DFT results

Q: What does PBEsol on HSE06 geometries give for a Ta–Al defect pair (Ta_{Hf}–Al_{Hf}) in baddeleyite-type hafnium oxide (charge +1, spin 1/2, about C1 symmetry, nucleus: Hf with 7 O at 2.03 to 2.28 Å, 2.28 Å from the atom with the most spin) (remark: a lower, rearranged state exists)?
A: The net spin on the atom (in its Voronoi cell) is -0.010 electrons.

Q: What does HSE06 hybrid DFT give for Ta on Si's site in 4H-SiC in P63mc (4H polytype, charge 0, spin 1/2, on the quasi-cubic site of Si, about C1 symmetry, nucleus: Si with 4 C at 1.85 to 1.89 Å, 3.15 Å from the atom with the most spin, mean of 2 alike) (remark: not fully relaxed)?
A: The net spin on the atom (in its Voronoi cell) is 0.017 electrons, the net s spin on the atom (in its PAW sphere) is 0.006 electrons and the net p spin on the atom (in its PAW sphere) is 0.007 electrons.

Q: What does r2SCAN on HSE06 geometries give for a Na–Mg defect pair (Na_{i}–Mg_{Si}) in α-quartz silica (charge 0, spin 1/2, about C1 symmetry, nucleus: Si with 4 O at 1.60 to 1.64 Å, 1.64 Å from the atom with the most spin)?
A: The net spin on the atom (in its Voronoi cell) is -0.001 electrons.

Task: estimate the DD-PBE0 on HSE06 geometries result for interstitial Mo in wurtzite gallium nitride (charge +3, spin 3/2, about Cs symmetry, nucleus: Mo with 6 N at 2.04 to 2.45 Å and 5 Ga at 2.44 to 2.69 Å, part of the defect and with the most spin).
Answer: net spin on the atom (in its Voronoi cell) 2.082 electrons